{"compound": "diffusion of the pair of substitutional C and a vacancy on N sites along the Σ3 (111)[1-10] symmetric tilt grain boundary in rock-salt TiN", "method": "r2SCAN", "remark": "not checked against measurements", "segregation energy from the same defect in bulk TiN (negative if bound) [eV]": -0.19}